Calculated properties

At the transition-state theory on r2SCAN+rVV10 level, the reaction O-H* + (O)2Hf(C5H5)(NMe2)* → (O)3Hf(C5H5)* + HNMe2 (later ligand exchange; following O-H* + HfCp(NMe2)3 → O-Hf(C5H5)(NMe2)2* + HNMe2 and then O-H* + O-Hf(C5H5)(NMe2)2* → (O)2Hf(C5H5)(NMe2)* + HNMe2; the grafted Hf is bonded to two O of the surface) on amorphous SiO2 with 4.1 OH per nm² (1.45 nm² cell) (remark: this method missed its lab check on barriers; a lower path may exist; may be largely strain; one patch of a glass that a learned potential made) shows a decadic logarithm of the kinetic constant for passing over the barrier, k in s⁻¹, at 100 °C of -19.4, a decadic logarithm of the kinetic constant for passing over the barrier, k in s⁻¹, at 200 °C of -12.9, a decadic logarithm of the kinetic constant for passing over the barrier, k in s⁻¹, at 300 °C of -8.7 and a decadic logarithm of the kinetic constant for passing over the barrier, k in s⁻¹, at 400 °C of -5.7.
At the transition-state theory on rev-vdW-DF2//r2SCAN+rVV10 level, the etch step *NbCl3 + *Cl → NbCl4(g) (the Nb is an adatom, and takes Cl from the terrace) on Nb(110) with 0.8 Cl per nm² on its terrace (1.23 nm² cell) (remark: not checked against measurements; a higher saddle may lie on the way; the products lie above the transition state) shows a decimal logarithm of the rate constant for surmounting the barrier (s⁻¹) at T = 25 °C of 6.0, a decimal logarithm of the rate constant for surmounting the barrier (s⁻¹) at T = 250 °C of 8.8 and a decimal logarithm of the rate constant for surmounting the barrier (s⁻¹) at T = 600 °C of 10.2.
At the transition-state theory on HSE06-D3(BJ)//r2SCAN+rVV10 level, the reaction O-H* + O-ZrCl3* → (O)2ZrCl2* + HCl (later ligand exchange; following O-H* + ZrCl4 → O-ZrCl3* + HCl; the grafted Zr is bonded to one O and two OH of the surface) on hydroxyl-terminated α-Al2O3(0001), 15.3 bridging OH per nm² (1.37 nm² slab cell) (remark: r2SCAN+rVV10 missed its lab check on barriers; other bonds change too; the products lie above the transition state) shows a decadic logarithm of the kinetic constant for passing over the barrier, k in s⁻¹, at 100 °C of -7.5, a decadic logarithm of the kinetic constant for passing over the barrier, k in s⁻¹, at 200 °C of -3.1, a decadic logarithm of the kinetic constant for passing over the barrier, k in s⁻¹, at 300 °C of -0.2 and a decadic logarithm of the kinetic constant for passing over the barrier, k in s⁻¹, at 400 °C of 1.8.
According to transition-state theory on r2SCAN+rVV10, the reaction Mg (adatom) + In (top layer) → Mg (top layer) + In (adatom) (an adatom's exchange into the top layer) on clean InN(11-20) (1.40 nm² cell) (remark: not checked against measurements) has a decadic logarithm of the kinetic constant for passing over the barrier, k in s⁻¹, at 400 °C of 9.2, a decadic logarithm of the kinetic constant for passing over the barrier, k in s⁻¹, at 550 °C of 9.8 and a decadic logarithm of the kinetic constant for passing over the barrier, k in s⁻¹, at 700 °C of 10.2.
At the transition-state theory on rev-vdW-DF2//r2SCAN+rVV10 level, the reaction C (second layer) + Si (top layer) → C (top layer) + Si (second layer) (direct exchange between the top two layers; the two bonded atoms swap places directly, with no adatom or vacancy to help) on biaxially strained (+1.5%) clean Si(001)-(2×1) (2.44 nm² slab cell) (remark: not checked against measurements) shows a log10(k/s⁻¹) from an intermediate at 400 °C of 1.7, a log10(k/s⁻¹) from an intermediate at 600 °C of 4.4, a log10(k/s⁻¹) from an intermediate at 800 °C of 6.1 and a log10(k/s⁻¹) from an intermediate at 1000 °C of 7.2.
At the transition-state theory on RPBE//r2SCAN+rVV10 level, the reaction MoCl4* → MoCl3* + Cl* (further dissociation; following MoCl5 → MoCl4* + Cl*; the grafted Mo is bonded to one Ru of the surface) on clean (0001) surface of Ru (1.01 nm² slab cell) (remark: not checked against measurements) shows a decadic logarithm of the kinetic constant for passing over the barrier, k in s⁻¹, at 100 °C of 10.2, a decadic logarithm of the kinetic constant for passing over the barrier, k in s⁻¹, at 200 °C of 10.8, a decadic logarithm of the kinetic constant for passing over the barrier, k in s⁻¹, at 300 °C of 11.2 and a decadic logarithm of the kinetic constant for passing over the barrier, k in s⁻¹, at 400 °C of 11.4.
According to transition-state theory on RPBE//r2SCAN+rVV10, the etch step (*Ge)GeF3 + HF(g) + H2O(g) → *GeH + GeF4(g) + H2O(g) (HF breaking the last Ge-Ge back bond, with H2O as the proton's relay; once the site has reacted with 2 HF) on Si0.5Ge0.5(100)-(2×1), with one H on each dimer atom (lateral cell area of 1.22 nm²) (remark: r2SCAN+rVV10 missed its lab check on barriers; one random arrangement of the alloy) has a log10 k (k in s⁻¹) at 25 °C, starting from the adsorbed state of -27.0.
At the transition-state theory on RPBE//r2SCAN+rVV10 level, the reaction O-H* + HfBr4 → O-HfBr3* + HBr (first ligand exchange) on hydroxylated (-111) surface of monoclinic HfO2, bearing 2.3 terminal and 2.3 bridging OH groups per square nanometre (1.31 nm² slab cell) (remark: r2SCAN+rVV10 missed its lab check on barriers; a lower path may exist; other bonds change too; the products lie above the transition state) shows a log10 k (s⁻¹) for barrier crossing from the adsorbed state, 100 °C of 6.8, a log10 k (s⁻¹) for barrier crossing from the adsorbed state, 200 °C of 8.1 and a log10 k (s⁻¹) for barrier crossing from the adsorbed state, 300 °C of 8.9.